First-principles data

- titanium carbide in No. 225, mode I cleavage on (111), cut between atomic planes 1.25 Å apart, with C outermost on one side and Ti on the other: RPBE on rescaled r2SCAN geometries (remark: not checked against measurements; the clean faces are a reconstruction, which may need heat to form; may be of another magnetic state) relaxed cleavage energy (sum over both faces, 1×1 cell) 9.11 J m⁻²
- Cd in P63/mmc, cleavage on the (0001) plane, cut between atomic planes 2.90 Å apart: DFT (r2SCAN) (remark: not checked against measurements) relaxed cleavage energy (sum over both faces, 1×1 cell) 0.565 J m⁻², unrelaxed work of separation (both surfaces combined) 0.566 J m⁻², maximum traction under rigid separation 3.20 GPa, critical opening δc at peak cohesive stress 0.68 Å, rigid decohesion energy per bond crossing the cleavage plane 0.09 eV